Calculated properties

bare α-Al2O3 (1-102) substrate, C atom (in C2H5S; bonded to 3 H and C) of reacted EtSH (split into C2H5S (on Al) and H (on O)), surface coverage 0.82 nm⁻² by r2SCAN on r2SCAN+rVV10 geometries (remark: other products may be lower) => Bader charge of C (ground state) -0.06 e, Bader charge of C (with the core hole, counting its charge) -1.16 e, adsorbate's gain of Bader electrons with the core hole (which overstates the charge transfer) 0.13
amorphous InGaZnO4 with 6.9 OH groups/nm², C atom (bonded to 2 H and 2 C) of intact adsorbed (3-dimethylaminopropyl)dimethylindium, surface coverage 0.86 nm⁻² by r2SCAN on r2SCAN+rVV10 geometries (remark: one small patch, and a learned potential made the glass; the surface is metastable, as it has a lower form; partly dissociated, with a bond stretched by over 18%; a bond of the surface opens) => Bader charge of C (ground state) 0.09 e, Bader charge of C (with the core hole, counting its charge) -1.04 e, adsorbate's gain of Bader electrons with the core hole (which overstates the charge transfer) 0.11
hydroxylated m-HfO2(-111) with terminal and bridging OH coverages of 2.3 and 2.3 nm⁻², C atom (bonded to H, C and 2 Co) of intact adsorbed dicobalt hexacarbonyl tert-butylacetylene, surface coverage 0.76 nm⁻² by r2SCAN on r2SCAN+rVV10 geometries => Bader charge of C (ground state) -0.40 e
clean Cu2O(111) slab, C atom (in C13H17HfO; bonded to 3 H and C; one of 2 alike) of reacted Hf(MeCp)2Me(OMe) (split into C13H17HfO (on O) and CH3 (on Cu)), surface coverage 0.81 nm⁻² by r2SCAN on r2SCAN+rVV10 geometries (remark: another termination may be more stable; the surface is metastable, as it has a lower form; includes a rearrangement of the slab; other products may be lower) => Bader charge of C (ground state) 0.08 e, Bader charge of C (with the core hole, counting its charge) -1.15 e, adsorbate's gain of Bader electrons with the core hole (which overstates the charge transfer) 0.14, range of the initial-state C 1s shifts over the like atoms (highest less lowest) 0.27 eV
bare Cu(111) surface, C atom (in CH3; bonded to 3 H, and to 3 Cu of the surface; one of 2 alike) of the adsorbed product of the step AlMe2* → AlMe* + Me* (earlier: AlMe3 monomer dissociates at its bond to Me), surface coverage 1.14 nm⁻² by r2SCAN on r2SCAN+rVV10 geometries (remark: the product may have lower forms) => Bader charge of C (ground state) -0.38 e, Bader charge of C (with the core hole, counting its charge) -1.20 e, adsorbate's gain of Bader electrons with the core hole (which overstates the charge transfer) 0.67
2×1-reconstructed Si(100) slab with both atoms of every dimer singly F-terminated, C atom (in C4F5; bonded to 2 F and C; C-F 1.30 to 1.31 Å, C-C 1.34 Å) of reacted hexafluorobutadiene (split into C4F5 (on Si) and F (on Si)), surface coverage 0.85 nm⁻² by r2SCAN on r2SCAN+rVV10 geometries (remark: other products may be lower; less sure, as electrons probably drifted into a level that the hole pulls down) => Bader charge of C (with the core hole, counting its charge) 0.29 e, adsorbate's gain of Bader electrons with the core hole (which overstates the charge transfer) 0.25
clean TiN(100) slab, C atom (in C4H10N; bonded to 3 H and C; one of 3 alike) of the adsorbed product of the step SiH2(NHtBu)2 → SiH2(NHtBu)* + NHtBu*, surface coverage 0.86 nm⁻² by r2SCAN on r2SCAN+rVV10 geometries (remark: the program warned about the relaxation's electronic state; the product may have lower forms; the hole is probably overscreened in this small cell) => Bader charge of C (with the core hole, counting its charge) -1.10 e, adsorbate's gain of Bader electrons with the core hole (which overstates the charge transfer) 0.63
monoclinic ZrO2 in P21/c, C on O's site next to La on Zr's site, charge -1, on the O site with 4 Zr at 2.15 to 2.27 Å, atom: C with 1 O at 1.54 Å, 3 Zr at 2.10 to 2.37 Å and 1 La at 2.48 Å, part of the defect by r²SCAN => Bader charge of C (ground state) -0.98 e